Calculated properties

| formula | case | method | remark | result |
|---|---|---|---|---|
| gas-phase protolysis Ru(acac)2(CO)2 + N2H4 → Ru(NH2NH)(acac)(CO)2 + Hacac | Hacac: acetylacetone (enol), acac: acetylacetonate | r2SCAN-D4//ωB97X-D3(BJ) | the same calculation in ωB97M-V missed its lab check on transition metals' reaction enthalpies | enthalpy of reaction at 298 K 58.6 kJ/mol |
| formation of WOF3 and SiCl3F from WOF4 and SiCl3 via gas-phase abstraction | - | ωB97M-V//ωB97X-D3(BJ) | this method missed its lab check on transition metals' reaction enthalpies; strong spin-orbit coupling is left out | enthalpy of reaction at 298 K -118.4 kJ/mol; reaction Gibbs free energy (T = 100 °C, p = 1 bar) -126.2 kJ/mol; reaction Gibbs free energy (T = 200 °C, p = 1 bar) -128.0 kJ/mol; reaction Gibbs free energy (T = 300 °C, p = 1 bar) -129.6 kJ/mol; reaction Gibbs free energy (T = 400 °C, p = 1 bar) -131.2 kJ/mol |
| gas-phase protolysis Ir(acac)(cod) + CH3CH(CH3)OH → Ir(CH3CH(CH3)O)(cod) + Hacac | Hacac: acetylacetone (enol), acac: acetylacetonate, cod: 1,5-cyclooctadiene | PW6B95-D3(BJ)//ωB97X-D3(BJ) | the same calculation in ωB97M-V missed its lab check on transition metals' reaction enthalpies | enthalpy of reaction at 298 K 132.4 kJ/mol |
| gas-phase protolysis Rh(EtCp)(chd) + HI → Rh(chd)I + EtCpH | EtCpH: 1-ethylcyclopentadiene, chd: 1,3-cyclohexadiene | r2SCAN-D4//ωB97X-D3(BJ) | the same calculation in ωB97M-V missed its lab check on transition metals' reaction enthalpies | enthalpy of reaction at 298 K 54.8 kJ/mol |
| gas-phase oxidative addition Ru(acac)2(CO) + HI → RuH(acac)2I(CO) | acac: acetylacetonate | PBE0-D3(BJ)//ωB97X-D3(BJ) | the same calculation in ωB97M-V missed its lab check on transition metals' reaction enthalpies; a species has a lower, rearranged form | enthalpy of reaction at 298 K -9.3 kJ/mol |
| the gas-phase oxidative addition Rh(hfac)(CO) + SiH2Cl2 → Rh(SiH2Cl)(hfac)Cl(CO) | hfac: hexafluoroacetylacetonate | r2SCAN-D4//ωB97X-D3(BJ) | the same calculation in ωB97M-V missed its lab check on transition metals' reaction enthalpies | enthalpy of reaction at 298 K -130.0 kJ/mol |
| gas-phase abstraction Cu(P(CH3)3)(acac) + CH3 → Cu(CH3C(O)CHC(CH2)O)(P(CH3)3) + CH4 | acac: acetylacetonate | PW6B95-D3(BJ)//ωB97X-D3(BJ) | the same calculation in ωB97M-V missed its lab check on transition metals' reaction enthalpies | enthalpy of reaction at 298 K -51.0 kJ/mol |
| the gas-phase abstraction Ga(C2H5)3 + Cl → Ga(CH3CH)(C2H5)2 + HCl | - | r2SCAN-D4//ωB97X-D3(BJ) | - | enthalpy of reaction at 298 K -56.8 kJ/mol |
| the gas-phase abstraction Si(OCH3)4 + Cl → Si(OCH2)(OCH3)3 + HCl | - | r2SCAN-D4//ωB97X-D3(BJ) | - | enthalpy of reaction at 298 K -42.4 kJ/mol |
| the gas-phase oxidative addition RhCl3 + SiHCl3 → RhH(SiCl3)Cl3 | - | ωB97M-V//ωB97X-D3(BJ) | this method missed its lab check on transition metals' reaction enthalpies; a ground state's spin is unsure; a species has a lower, rearranged form; the bond is only partly broken in the product | enthalpy of reaction at 298 K -55.1 kJ/mol; reaction Gibbs free energy (T = 100 °C, p = 1 bar) 9.1 kJ/mol; reaction Gibbs free energy (T = 200 °C, p = 1 bar) 26.7 kJ/mol; reaction Gibbs free energy (T = 300 °C, p = 1 bar) 44.1 kJ/mol; reaction Gibbs free energy (T = 400 °C, p = 1 bar) 61.3 kJ/mol |
| the gas-phase ligand exchange In(C2H5)(CH3)2 + Zn(C2H5)2 → In(C2H5)2(CH3) + Zn(C2H5)(CH3) | - | ωB97M-V//ωB97X-D3(BJ) | not checked against measurements | enthalpy of reaction at 298 K -5.0 kJ/mol; reaction Gibbs free energy (T = 100 °C, p = 1 bar) -2.0 kJ/mol; reaction Gibbs free energy (T = 200 °C, p = 1 bar) -1.2 kJ/mol; reaction Gibbs free energy (T = 300 °C, p = 1 bar) -0.4 kJ/mol; reaction Gibbs free energy (T = 400 °C, p = 1 bar) 0.3 kJ/mol |
| vapor-phase conversion of NiCl2 and SiH2Cl2 into NiHCl and SiHCl3 by exchange of ligands | - | r2SCAN-D4//ωB97X-D3(BJ) | not checked against measurements | enthalpy of reaction at 298 K 62.6 kJ/mol |
| the gas-phase ligand exchange ZrH2F2 + AlH3 → ZrH3F + AlH2F | - | ωB97M-V//ωB97X-D3(BJ) | not checked against measurements | enthalpy of reaction at 298 K 52.9 kJ/mol; reaction Gibbs free energy (T = 100 °C, p = 1 bar) 50.1 kJ/mol; reaction Gibbs free energy (T = 200 °C, p = 1 bar) 49.4 kJ/mol; reaction Gibbs free energy (T = 300 °C, p = 1 bar) 48.6 kJ/mol; reaction Gibbs free energy (T = 400 °C, p = 1 bar) 47.8 kJ/mol |
| gas-phase reaction HfCpCl3 + Si(OH)(OSiH3)3 → Hf(OH)Cl3 + Si(OSiH3)3(cyclo[CHCHCHCHCH]) | second reactant: a molecular model of a lone silanol; surface modeled: silica | PW6B95-D3(BJ)//ωB97X-D3(BJ) | not checked against measurements | enthalpy of reaction at 298 K 116.5 kJ/mol |
| gas-phase abstraction SiH(N(CH3)2)3 + Cl → SiH(N(CH2)(CH3))(N(CH3)2)2 + HCl | - | PW6B95-D3(BJ)//ωB97X-D3(BJ) | - | enthalpy of reaction at 298 K -55.3 kJ/mol |
| the gas-phase protolysis ScCp2Cl + CH3CH2OH → Sc(CH3CH2O)Cp2 + HCl | - | PBE0-D3(BJ)//ωB97X-D3(BJ) | the same calculation in ωB97M-V missed its lab check on transition metals' reaction enthalpies | enthalpy of reaction at 298 K 54.9 kJ/mol |
| the gas-phase abstraction Ir(Me-amd)(CO)2 + CH3 → Ir(CH3NC(CH2)NCH3)(CO)2 + CH4 | Me-amd: N,N'-dimethylacetamidinate | PW6B95-D3(BJ)//ωB97X-D3(BJ) | the same calculation in ωB97M-V missed its lab check on transition metals' reaction enthalpies | enthalpy of reaction at 298 K -45.4 kJ/mol |
| vapor-phase conversion of HfH(CH3O)3 and SiH4 into HfH2(CH3O)2 and SiH3OCH3 by exchange of ligands | - | PW6B95-D3(BJ)//ωB97X-D3(BJ) | not checked against measurements | enthalpy of reaction at 298 K 103.5 kJ/mol |
| protolytic ligand substitution of ZrCl4(g) with CH3C(O)OH(g) that produces Zr(CH3C(O)O)Cl3(g) and releases HCl(g) | - | r2SCAN-D4//ωB97X-D3(BJ) | the same calculation in ωB97M-V missed its lab check on transition metals' reaction enthalpies | enthalpy of reaction at 298 K -12.9 kJ/mol |
| reaction MoBr4(g) + Si2Cl6(g) → Mo(SiCl3)Br3(g) + SiBrCl3(g) | - | ωB97M-V//ωB97X-D3(BJ) | not checked against measurements | enthalpy of reaction at 298 K -12.0 kJ/mol; reaction Gibbs free energy (T = 100 °C, p = 1 bar) -15.3 kJ/mol; reaction Gibbs free energy (T = 200 °C, p = 1 bar) -16.5 kJ/mol; reaction Gibbs free energy (T = 300 °C, p = 1 bar) -17.7 kJ/mol; reaction Gibbs free energy (T = 400 °C, p = 1 bar) -19.0 kJ/mol |
| protolytic ligand substitution of Ga(CH3)3(g) with CH3CH(CH3)OH(g) that produces Ga(CH3CH(CH3)O)(CH3)2(g) and releases CH4(g) | - | PW6B95-D3(BJ)//ωB97X-D3(BJ) | - | enthalpy of reaction at 298 K -92.7 kJ/mol |
| vapor-phase conversion of WHCl4 and BH3 into WH2Cl3 and BH2Cl by exchange of ligands | - | r2SCAN-D4//ωB97X-D3(BJ) | not checked against measurements; a structure keeps a stray imaginary mode; strong spin-orbit coupling is left out | enthalpy of reaction at 298 K -17.0 kJ/mol |
| gas-phase oxidative insertion of Ir(Me-amd)(CO)2 into CH4 to form IrH(Me-amd)(CH3)(CO)2 | Me-amd: N,N'-dimethylacetamidinate | PBE0-D3(BJ)//ωB97X-D3(BJ) | the same calculation in ωB97M-V missed its lab check on transition metals' reaction enthalpies | enthalpy of reaction at 298 K 43.0 kJ/mol |
| gas-phase protolysis Ru(Me-amd)2(CO)2 + (CH3)2NNH2 → Ru(CH3N(CH3)NH)(Me-amd)(CO)2 + HMe-amd | HMe-amd: N,N'-dimethylacetamidine, Me-amd: N,N'-dimethylacetamidinate | ωB97M-V//ωB97X-D3(BJ) | this method missed its lab check on transition metals' reaction enthalpies | enthalpy of reaction at 298 K 53.0 kJ/mol; reaction Gibbs free energy (T = 100 °C, p = 1 bar) 51.7 kJ/mol; reaction Gibbs free energy (T = 200 °C, p = 1 bar) 50.1 kJ/mol; reaction Gibbs free energy (T = 300 °C, p = 1 bar) 48.3 kJ/mol; reaction Gibbs free energy (T = 400 °C, p = 1 bar) 46.2 kJ/mol |